First-principles data

With RPBE on rescaled r2SCAN geometries, we obtain for N trapped at a vacancy in Ir (space group Fm-3m) (vacancies in equilibrium, under 1 bar each of NH3 and H2, if no compound forms) (remark: not checked against measurements) a common logarithm of the equilibrium N-to-host atom ratio in solid solution at 100 °C of -56.7, a common logarithm of the equilibrium N-to-host atom ratio in solid solution at 400 °C of -30.5 and a common logarithm of the equilibrium N-to-host atom ratio in solid solution at 800 °C of -18.1.
With r²SCAN, we obtain for N trapped at a vacancy in Rh (space group Fm-3m) (vacancies in equilibrium, under 1 bar of N2, if no compound forms) (remark: not checked against measurements) a common logarithm of the equilibrium N-to-host atom ratio in solid solution at 100 °C of -39.6, a common logarithm of the equilibrium N-to-host atom ratio in solid solution at 400 °C of -23.6 and a common logarithm of the equilibrium N-to-host atom ratio in solid solution at 800 °C of -16.1.
With r²SCAN, we obtain for N in an interstitial position (N_i) in orthorhombic titanium disilicide (space group Fddd, No. 70) (N2 partial pressure of 1 bar, provided no compound precipitates) (remark: not checked against measurements) a common logarithm of the equilibrium N-to-host atom ratio in solid solution at 100 °C of -12.5, a common logarithm of the equilibrium N-to-host atom ratio in solid solution at 400 °C of -9.0 and a common logarithm of the equilibrium N-to-host atom ratio in solid solution at 800 °C of -7.4.